gaseous Fe(iPr-amd)2⁺, sextet, cation of: bis(N,N'-diisopropylacetamidinato)iron by ωB97M-V//ωB97X-D3(BJ) -> electronic energy of the quartet relative to the sextet 0.22 eV
a free-standing (111) film of 6 cation layers cut from polar orthorhombic (Pca21) HfO2, polar axis c, with 1 × (OH⁻ added on the positive face and H⁺ added on the negative face), doped with 2 Gd for Hf and 1 O vacancy per 45 Å² cell, dopants in the outermost cation layer at the polarization's negative face by LDA on r²SCAN+rVV10 geometries (remark: not checked against measurements; includes a lasting rearrangement of the host; sensitive to the arrangement of H) -> change on doping in the vacuum-level step (polarization's positive face minus polarization's negative face) 0.95 eV
the aqueous equilibrium [HfF3(OH)(H2O)2] + HF + H2O ⇌ [HfF4(H2O)4] by DLPNO-CCSD(T)/CBS//B3LYP-D4 plus ωB97M-V/SMD solvation with no outer waters (remark: not checked against measurements, and ωB97M-V/SMD's mean absolute error on binding constants is 9.3 log units) -> log10 of the equilibrium constant at 25 °C 3.8
boron- and tantalum-doped TiO$_{2}$ anatase (1 B and 1 Ta in place of titanium in 16 formula units), most stable configuration found, cell and ions fully relaxed, P1 symmetry, ideal anatase axes (a ≤ b), single-domain response at fixed strain, T = 0 K by DFT (LDA) (remark: the same calculation in r2SCAN+rVV10 missed its lab check; the cell is polar, so this may be a frozen ferroelectric's response) -> permittivity between fields of ±1 MV/cm (along b) 47.2, polarization induced by 1 MV/cm (along b, in the stiffer sense) 4.08 μC/cm², energy density stored at 1 MV/cm (along b, in the stiffer sense) 2.04 J/cm³, polarization induced by 1 MV/cm (along b, in the softer sense) 4.10 μC/cm², energy density stored at 1 MV/cm (along b, in the softer sense) 2.05 J/cm³
Zn_Hf point defect close to the interface of amorphous HfO$_{2}$ on amorphous InGaZnO$_{4}$, layer: amorphous HfO$_{2}$, distance from interface 2: 2.6 Å, bonded atoms: 6 O by TASK (remark: one site in one model; the glass itself may hold the carrier; includes a wider rearrangement of the stack; involves a charge at which the stack's own anions bond to each other; not converged with the cell's size; the same calculation in HSE06 missed its lab check) -> transition level above valence band of amorphous InGaZnO4 (+1/-2) 0.81 eV
baddeleyite (ZrO$_{2}$), Hf dopant on a Zr site adjacent to a Ge dopant on a Zr site, charge -2, atom: Hf with 7 O at 2.05 to 2.26 Å, part of the defect by r²SCAN ΔSCF (remark: such values missed their lab check, which had only other elements; the frozen core may make Hf's shifts 10 to 20% too large) -> core-level Hf 4f binding-energy shift (relative to Hf on Zr's site at charge 0) -0.39 eV, initial-state part of the Hf 4f shift (relative to Hf on Zr's site at charge 0) -0.31 eV, final-state (screening) part of the Hf 4f shift (relative to Hf on Zr's site at charge 0) -0.08 eV
Ga$_{2}$O$_{3}$ in the amorphous state, O atom (of a hydroxyl; neighbours Ga at 1.86 Å (which has 4 O), Ga at 1.95 Å (5 O); H at 1.009 Å; 1.01 Å from the defect) at an O vacancy holding two H (charge +2; as one H on metal and a hydroxyl; the missing O was bonded to 3 Ga; nearest metals Ga at 1.7 Å, Ga at 2.1 Å, Ga at 2.9 Å, Ga at 3.3 Å and Ga at 3.4 Å) by DFT-r2SCAN (remark: such values missed their lab check; a learned potential made the glass) -> quadrupole coupling C_Q of ¹⁷O 5.36 MHz, field-gradient asymmetry η 0.55
gallium on the arsenic site near the Al$_{2}$O$_{3}$/In$_{0.5}$Ga$_{0.5}$As(110) interface, depth 9.1 Å into In$_{0.5}$Ga$_{0.5}$As from interface 2 (bottom In$_{0.5}$Ga$_{0.5}$As(110)/Al$_{2}$O$_{3}$ interface), bonded to 2 Ga and 2 In by DFT-HSE06 (remark: one site in one model; shallow levels aren't counted) -> stable charge with the Fermi level at the VBM of In0.5Ga0.5As 0.00 e, stable charge with the Fermi level at the CBM of In0.5Ga0.5As -1 e